DFT results

HfCuAl (P4/nmm)
functional: r2SCAN+SOC
density of states N(E) averaged over approximately EF ± 0.2 eV: 0.594 states/eV per atom

TaVPd2 (P4mm)
functional: HSE06
density of states N(E) averaged over approximately EF ± 0.2 eV: 0.656 states/eV per atom
⟨vF⟩: 3.583 10⁵ m/s

ordered Zr0.5Ti0.5Te2 (C2/m)
functional: LAK
density of states N(E) averaged over approximately EF ± 0.2 eV: 0.295 states/eV per atom

ScHfRuCo (F-43m)
functional: PBEsol
density of states N(E) averaged over approximately EF ± 0.2 eV: 0.421 states/eV per atom
⟨vF⟩: 3.885 10⁵ m/s
Hill-averaged shear modulus GH: 79.71 GPa
Hill Young's modulus EH: 207.2 GPa
C11: 298.7 GPa
C12: 109.3 GPa

LiAuSn (P6_3/mmc)
functional: r2SCAN+rVV10
density of states N(E) averaged over approximately EF ± 0.2 eV: 0.232 states/eV per atom

RuAuZn2 (Fm-3m), in the RuCuZn2 lattice
functional: r2SCAN+SOC
density of states N(E) averaged over approximately EF ± 0.2 eV: 0.322 states/eV per atom
⟨vF⟩: 6.307 10⁵ m/s

Cr2Ni (Fd-3m), in the Cr2Ir lattice
functional: HSE06
density of states N(E) averaged over approximately EF ± 0.2 eV: 0.531 states/eV per atom
near-EF spin polarization: 19.96 %
largest single-site spin moment (m_max): 0.585 μB

MnCoZn4 (P4/mmm), under uniaxial strain of -1% in the [100] direction
functional: LDA
density of states N(E) averaged over approximately EF ± 0.2 eV: 0.591 states/eV per atom
near-EF spin polarization: -15.90 %
largest single-site spin moment (m_max): 2.543 μB

Co2IrSi3 (P4/mmm)
functional: PBEsol+SOC
density of states N(E) averaged over approximately EF ± 0.2 eV: 0.676 states/eV per atom

VCr3B2 (Fmm2), +1.6% uniaxial strain along [001], other dimensions held
functional: vdW-DF3-opt2
density of states N(E) averaged over approximately EF ± 0.2 eV: 0.826 states/eV per atom
strain-induced change in total energy: 3.856 meV per atom
tension-positive uniaxial stress: 8.057 GPa

LaAgTe (P4/nmm), -0.75% uniaxial strain along [100]
functional: PBEsol
density of states N(E) averaged over approximately EF ± 0.2 eV: 0.265 states/eV per atom
strain-induced change in total energy: 0.189 meV per atom
tension-positive uniaxial stress: -0.269 GPa

YPtAs (P-6m2)
functional: BLYP
density of states N(E) averaged over approximately EF ± 0.2 eV: 0.392 states/eV per atom
⟨vF⟩: 4.943 10⁵ m/s

VRuRhPt (Pmmm)
functional: r2SCAN-L
density of states N(E) averaged over approximately EF ± 0.2 eV: 0.621 states/eV per atom
⟨vF⟩: 4.539 10⁵ m/s

Zn2BiS (R-3m)
functional: AM05
density of states N(E) averaged over approximately EF ± 0.2 eV: 0.244 states/eV per atom
⟨vF⟩: 9.119 10⁵ m/s
C11: 120.2 GPa
C12: 55.30 GPa
C13: 50.56 GPa
C33: 112.8 GPa

MgMo2Pt3 (P4/mmm)
functional: r2SCAN+SOC
remark: doubtful: the average over energy may be far from the value at the Fermi level itself, and can even change the other way
density of states N(E) averaged over approximately EF ± 0.2 eV: 0.680 states/eV per atom

SrAgSn (P6_3/mmc)
functional: SOGGA
remark: doubtful
density of states N(E) averaged over approximately EF ± 0.2 eV: 0.642 states/eV per atom